tetragonal Ba2 Ca1 Cu2 in P4/mbm, tetragonal
functional: DFT-r2SCAN
absolute value of the nuclear quadrupole coupling constant of calcium: 0.278 MHz
highest NQR transition frequency for Ca: 0.060 MHz
electric field gradient V_zz at Cu: 2.84 ×10²¹ V/m²
η_Q(Cu): 0.66
absolute value of the nuclear quadrupole coupling constant of copper: 15.1 MHz
highest NQR transition frequency for Cu: 8.09 MHz